First-principles data

According to r2SCAN+rVV10, Cs2LiAsS4 in Fddd has a density of states effective mass for electrons of 1.1 m0, a Nc at 300 K of 2.8e+19 cm^-3, a splitting between the lowest and second-lowest conduction bands of 0.09 eV, a hole effective mass of 2.5 m0, a hole DOS effective mass of 4.0 m0 and a 300 K effective density of valence-band states NV of 2e+20 cm^-3.